Calculations on zirconium-site zinc (Zn$_{Zr}$) in monoclinic ZrO$_{2}$ (charge -1, spin 1/2, about C1 symmetry, nucleus: Zr with 7 O at 2.08 to 2.20 Å, 2.08 Å from the atom with the most spin) with r2SCAN on HSE06 geometries (remark: this charge is never the stable one) yield a ⁹¹Zr quadrupole coupling constant C$_{Q}$ of -36.0 MHz and an atomic spin population (Voronoi partitioning) of -0.018 electrons.